| formula | symmetry | system | theory | result | measured |
|---|---|---|---|---|---|
| Ga2AlSe2S2 | R-3m | - | r²SCAN+rVV10 | ρ_calc 4.18 g/cc; decomposition energy (negative if stable) 38 meV/atom; cohesive energy (E_coh) 3.91 eV atom⁻¹ | - |
| CrSi | P4/nmm | - | DFT-PBEsol | bulk modulus 227 GPa | - |
| CuMg30GaV16O72 | P3 | - | DFT-HSE06 | calculated energy band gap 1.9 eV | - |
| ZnGa2SnN4 | Pmn2_1 | - | DD-r²SCANH with spin-orbit coupling | calculated energy band gap 2.4 eV | - |
| HfTi2O6 (10-1) surface | C2/m | - | r²SCAN+rVV10 | E_vac − E_VBM 7.2 eV | - |
| Pr3Cu4Sn4 | Immm | - | DFT-r2SCAN | E_form -0.6 eV atom⁻¹ | - |
| Cs2La4Te5 | P-3m1 | - | r²SCAN+rVV10 | surface energy weighted by Wulff facet area fractions 0.27 J/m²; Wulff area fraction of the main facet family 57 %; flatness of the equilibrium crystal habit 2.91; Wulff shape elongation 1; 5 nm particle formation energy -1.515 eV atom⁻¹ | - |
| Be8Sn5Se10Cl16 | P-1 | - | DFT-r2SCAN | total magnetic moment per atom 0.0 μ_B/atom | - |
| SrZn15S16 | P2_1 | - | r²SCANh | atomic volume 20 Å3/atom | - |
| 2H-MoS2 | - | - | r²SCAN+rVV10 | ρ_calc 4.90 g/cc; decomposition energy (negative if stable) -257 meV/atom; cohesive energy (E_coh) 5.02 eV atom⁻¹ | density 5.06 g/cm³ (hexagonal, molybdenite, 288 K), cohesive energy 5.13 eV per atom (heats of formation) |
| NaLiMgSnSe4 | I-4 | - | r²SCAN+rVV10 | E_form -1.1 eV atom⁻¹ | - |
| La8Ta7SiO31F | P1 | (001) surface | DFT-r2SCAN | surface formation energy 1.1 J/m² | - |